First-principles data

trigonal Sn3S2Se4 (#164), substitutional P impurity at the S site, site fraction 1/8
functional: rev-vdW-DF2
remark: doubtful: the moment doesn't fit the electron count, so bands are partly filled on this k-mesh
net spin moment of the cell: 0.778 μB
largest spin moment on one atom: 0.130 μB

rhombohedral ordered Mg0.125Zn0.875O (#160), substitutional Sn impurity at the Zn site (site 4 of 7), site fraction 1/21
functional: PBEsol
remark: doubtful
net spin moment of the cell: 0.123 μB
largest spin moment on one atom: 0.022 μB

monoclinic MnCd7As16 (#5), dopants on nearby sites
functional: HSE06
net spin moment of the cell: 10 μB
largest spin moment on one atom: 4.606 μB
interaction energy of the pair (negative for attraction): -0.004 eV

K2NiF4-type Ba2ZrO4, substitutional Cs impurity at the Ba site, site fraction 1/10
functional: BEEF-vdW
remark: doubtful
net spin moment of the cell: 0.997 μB

ZrO2 (Pca21), Cu substituting for Zr, 1 in 8
functional: r²SCAN
net spin moment of the cell: 1 μB
largest spin moment on one atom: 0.401 μB

tetragonal CaZnSi2N4 (#82), neutral Ca vacancy defect, 40-atom supercell
functional: BLYP+D3
net spin moment of the cell: 2 μB
largest spin moment on one atom: 0.244 μB

chalcopyrite CuGaS2, substitutional Au impurity at the Ga site, site fraction 1/8
functional: mBEEF
remark: doubtful: the moment doesn't fit the electron count, so bands are partly filled on this k-mesh
net spin moment of the cell: 0.593 μB
largest spin moment on one atom: 0.051 μB

orthorhombic Li2SiO3 (#36), neutral Li-on-Si antisite, 36-atom supercell
functional: r²SCAN
net spin moment of the cell: 3 μB
largest spin moment on one atom: 1.071 μB

tetragonal KNaLaTaO5 (#129), substitutional Mo impurity at the Ta site, site fraction 1/4
functional: rSCAN
net spin moment of the cell: 1 μB
largest spin moment on one atom: 0.802 μB

orthorhombic K2P3 (#70), neutral K vacancy defect (10-fold site), 40-atom supercell
functional: LDA
remark: doubtful: the moment doesn't fit the electron count, so bands are partly filled on this k-mesh
net spin moment of the cell: 0.864 μB
largest spin moment on one atom: 0.048 μB

HfSiO4 (I41/amd), Na substituting for Hf, 25% Na
functional: AM05
net spin moment of the cell: 2.992 μB
largest spin moment on one atom: 0.383 μB

monoclinic Sr2Ta2O7 (#12), substitutional Cl impurity at the O site (3-fold site), site fraction 1/21
functional: r²SCAN+rVV10
net spin moment of the cell: 1 μB

BiNbO4 (P-1), Ru substituting for Nb (site 1 of 2), 1 in 4
functional: PBEsol+SOC
net spin moment of the cell: 2.977 μB
largest spin moment on one atom: 1.727 μB
largest orbital moment on one atom, in size: 0.039 μB

triclinic MnHgC4N4Se4 (#1), substitutional P impurity at the Se site, site fraction 1/8
functional: LDA
remark: doubtful: the run may have ended in a false, metastable or unconverged electronic or spin state
net spin moment of the cell: 11 μB

BiAsSe3 (R3m), Si substituting for As, 1 in 7
functional: HSE06
net spin moment of the cell: 1 μB
largest spin moment on one atom: 0.258 μB

monoclinic K2LiBO3 (#5), substitutional Be impurity at the B site, site fraction 1/4
functional: r²SCAN
net spin moment of the cell: 1 μB
largest spin moment on one atom: 0.459 μB